DFT results

Crystal; Space group; System; Method; Result
Pb3Se2I2; C2/m; -; r²SCAN+rVV10; "computed least direct gap 1.49 eV; computed band gap with spin-orbit coupling 0.87 eV"
tetragonal Ta5Mo4Ir; P4/mmm, tetragonal; recoil-free γ-ray resonance absorption by iridium-193; r2SCAN; isomer shift against Ir metal (Ir) 1.36 mm/s
monoclinic Ca2OClF; C2/m, monoclinic; -; r²SCAN shifted to the HSE06 gap; "refractive index at long wavelengths 1.66; electronic permittivity 2.76; refractive index at 589 nm 1.68; birefringence at long wavelengths 0.047; birefringence at 589 nm 0.049; Abbe number 47"
Ta5NbRu4; C2/m; -; r2SCAN; "interband ε2 (3 eV) 25; interband ε2 (5 eV) 15"